Computed values

A substitutional nitrogen impurity at the oxygen site complexed with a substitutional carbon impurity at the oxygen site in HfO<sub>2</sub> in Pca2<sub>1</sub> (charge 0, spin 1/2, on the O site with 4 Hf at a mean 2.18 Å and the O site with 4 Hf at a mean 2.18 Å, about C1 symmetry, nucleus: Hf with 6 O at 2.07 to 2.22 Å and 1 C at 2.37 Å, 2.37 Å from the atom with the most spin) was studied in r²SCAN on HSE06 geometries (remark: the electron may be partly the host's own), where its net spin on the atom (in its Voronoi cell) equals 0.060 electrons.

Within DFT-HSE06, rhodium in an interstitial position in 4H-CSi in P6<sub>3</sub>mc (4H polytype, charge +2, spin 1/2, about Cs symmetry, nucleus: Rh with 6 C at 2.16 to 2.32 Å and 5 Si at 2.16 to 2.63 Å, part of the defect and with the most spin) is found to have a net spin on the atom (in its Voronoi cell) of 0.529 electrons, a net s spin on the atom (in its PAW sphere) of 0.001 electrons, a net p spin on the atom (in its PAW sphere) of -0.003 electrons and a net d spin on the atom (in its PAW sphere) of 0.534 electrons.